At the r²SCAN level, B2 TiOs [Pm-3m] shows a magnetic moment per atom of 0.0 μ_B/atom.
According to r2SCAN+rVV10, NaAuGa2Te4 [P1] has a magnetic moment per atom of 0.0 μ_B/atom.
According to r²SCAN, fcc Ir has a modulus of rigidity of 240 GPa and an E of 594 GPa. Measurements on it find a shear modulus of 220 GPa (fcc) and a Young's modulus of 517 GPa (polycrystal, annealed).
At the r2SCAN, harmonic level, PtGa [P63/mmc] (at: M) shows a min ω_opt(Γ) (r2SCAN, < 0 if imaginary) of 95 1/cm, an ω_max(Γ) (r2SCAN, no LO-TO splitting) of 191 1/cm, a lowest wavenumber of the cell-doubling phonons calculated with r2SCAN (negative if imaginary) of -27 1/cm, a softest unstable phonon frequency calculated with the r2SCAN functional (negative, or 0 if there is none) of -27 1/cm, a phonon cutoff frequency from r2SCAN of 221 1/cm and a lowest phonon frequency at the M point (r2SCAN, negative if imaginary) of -27 1/cm.
According to r²SCAN, NiSn2 [Fm-3m] has a magnetic moment per atom of 0.0 μ_B/atom.
At the r2SCAN+rVV10 level, Ga2SnTe4 [I422] shows a ρ_calc of 5.90 g/cc, a formation energy ΔEcp relative to the most competing phases of 60 meV atom⁻¹ and a cohesive energy of the solid of 3.07 eV atom⁻¹.
At the r2SCAN+rVV10 level, Er4HfAs2Se2S [Immm] shows a modulus of rigidity of 50 GPa and an E of 129 GPa.
According to r2SCAN, with independent particles, MoNiB2 [Pnma] has an optical constant k of the film at 193 nm of 2.11, a refractive index n of the film at 193 nm of 2.15 and a thickness for OD 3 at 193 nm of 50 nm.
According to HSE06, MgInAsSe [P3m1] has a volume of 28 A^3/atom.
At the r²SCAN level, the (101) BaAuF surface [P4/nmm] shows a surface energy per unit area of 0.4 J/m².
At the Boltzmann equation in the hybrid HSE06 level, GaAlO3 [R-3] (temperature: 300) shows an orientationally averaged κph at T = 300 K from the BTE with HSE06 force constants of 15.71 W/m·K, a smallest principal value of the lattice thermal conductivity tensor at 300 K (HSE06) of 15.0 W/m·K, a ratio of κL along the most conductive direction to that along the least conductive at 300 K (Boltzmann transport, HSE06) of 1.14, an avg. phonon linewidth/frequency (300 K, BTE, HSE06) of 1.30 % and an off-diagonal share of the lattice thermal conductivity at 300 K in an HSE06 BTE calculation of 3.00 %.
According to r²SCAN, Sc4SbSeBr4 [P2/c] has a volume of 26 A^3/atom.
According to Boltzmann equation in PET-OMat, on a structure that the potential relaxed and DFT didn't, Tb4Ga2O9 [P21/c] (temperature: 300) has an average phonon thermal conductivity at 300 K from Boltzmann transport with an ML potential of 1.81 W/m·K, a phonon thermal conductivity in the direction of highest conductivity at 300 K from Boltzmann transport calculations with an ML potential of 2.09 W/m·K, a lowest directional lattice thermal conductivity at 300 K from the Boltzmann transport equation with a machine-learning interatomic potential of 1.58 W/m·K, a highest-to-lowest directional ratio of lattice thermal conductivity κl at 300 K obtained by solving the BTE with a machine learning potential (MLP) of 1.32, an orientation-averaged phonon thermal conductivity at 300 K excluding phonon-isotope scattering (BTE with MLIP force constants) of 1.81 W/m·K and an average phonon linewidth as a percentage of frequency at 300 K from a BTE calculation with a machine learning potential (MLP) of 3.90 %.
At the r²SCAN level, Co4Be2GeSi [P4/mmm] shows a highest magnetic moment on any atom of 0.48 Bohr magnetons, a magnetization of 0.00 T, an absolute value of the spin polarization at EF of 0.00 % and a FM stabilisation energy against the most favourable competing order of -17 meV per magnetic atom.
At the HSE06 level, Bi2HfO4Se [P21/c] shows a calculated minimum vertical gap between the valence and conduction bands of 2.31 eV.
At the derived from Berry phases for the Born charges (r2SCAN+U) level, pseudolyonsite (Cu3V2O8) shows a largest principal value of Z*(V) of 4.62 e.
According to r²SCAN, LiAl7 [P4/mmm] has a calculated Eg of 0.0 eV.
At the Boltzmann equation in r2SCAN, with Si's mass set to 72.6 level, ordered Ge0.5Si0.5O2 [Cmmm] (temperature: 300, grain: 20, mass of: Si, mass: 72.6) shows an off-diagonal share of the phonon thermal conductivity at 300 K from r2SCAN Boltzmann transport with one atomic species assigned a different mass of 0.63 %, a relative weight of four-phonon processes in the scattering of heat-conducting phonons at 300 K after changing the mass of one atomic species (r2SCAN Boltzmann transport) of 2.3 %, a phonon mean free path at 50% cumulative lattice thermal conductivity at 300 K (BTE, r2SCAN, one element's mass changed) of 68.4 nm, a r2SCAN phonon thermal conductivity in the a direction at 300 K from Boltzmann transport theory with one element's mass artificially altered of 37.90 W/m·K, a b-axis lattice thermal conductivity at 300 K (BTE, r2SCAN) with the atomic mass of one element changed of 45.05 W/m·K and a κph ∥ c (300 K, phonon BTE, DFT-r2SCAN, modified mass for one element) of 63.92 W/m·K.
According to r²SCAN, FeNiP6 [C2/m] has a modulus of rigidity of 120 GPa and an E of 284 GPa.
At the r²SCAN level, SiTe2 [P21/c] shows a modulus of rigidity of 6 GPa and an E of 14 GPa.
At the Boltzmann equation in PET-MAD, on a structure that the potential relaxed and DFT didn't level, CsTlCu2Ge2Se6 [P4cc] (temperature: 300) shows a wave-like tunneling fraction of κL at 300 K from the Boltzmann transport equation with a machine learning potential of 55.15 %, a relative contribution of four-phonon processes to the scattering of heat-carrying modes at 300 K, from the Boltzmann transport equation with a machine-learned potential of 21.0 %, a cutoff MFP giving half of the total lattice thermal conductivity at 300 K by the BTE with a machine-learned force field of 2.1 nm, a κ_lat (a axis, 300 K, MLIP-BTE) of 0.18 W/m·K, a bb component of the lattice thermal conductivity tensor at 300 K (BTE with MLIP force constants) of 0.18 W/m·K and a lattice thermal conductivity κL in the c direction at 300 K from the phonon BTE with a machine learning interatomic potential of 0.64 W/m·K.
According to r2SCAN+rVV10, ordered Ga0.2Al0.8As [Cmc21] has a bulk modulus of 77 GPa.
At the HSE06+D3 level, ordered Hg0.5Zn0.5Se [I-42d] shows an E_f of -0.6 eV atom⁻¹.
According to r²SCAN, Sc2Os3Si [P63/mmc] (remark: the magnetic order is undecided) has a highest magnetic moment on any atom of 0.47 Bohr magnetons, a magnetization of 0.18 T, an absolute value of the spin polarization at EF of 26 % and a FM stabilisation energy against the most favourable competing order of 3 meV per magnetic atom.
According to r2SCAN+rVV10, La4O4Se3 [Amm2] has a bulk modulus of 84 GPa.
At the r²SCAN level, the (001) surface of Y4Al4O11 [P1] (remark: may be polar) shows a surface energy per unit area of 1.8 J/m².
According to r²SCAN, Sc4AsSe3 [P63/mmc] has a bulk modulus of 87 GPa.
At the r2SCAN+rVV10 level, KAg3Sn4Ge3Si3As12 [C2] shows a magnetic moment per atom of 0.0 μ_B/atom.
At the r²SCAN level, Ag2HgSiO4 [Fmm2] shows a ρ_calc of 7.34 g/cc, a formation energy ΔEcp relative to the most competing phases of 81 meV atom⁻¹ and a cohesive energy of the solid of 4.00 eV atom⁻¹.
At the r2SCAN+U level, Ni(NO3)2 [P21/c] shows a bulk modulus of 41 GPa.
According to r²SCAN, CoAsTe [P213] (carriers: holes, per-atom: 0.05) has a SC transition temperature (r2SCAN, hole-doped, 0.05 h⁺/atom) of 5.3 K, a r2SCAN superconducting transition temperature from anisotropic theory with 0.05 holes per atom of 5.0 K, a λ (r2SCAN, 0.05 holes/atom) of 0.65 and a logarithmic average frequency of the Eliashberg function α²F(ω) from r2SCAN with 0.05 doped holes per atom of 17.2 meV.
According to linear response in PBEsol, Cu3H2 [R-3c] has an electron-phonon coupling constant λ of 0.85.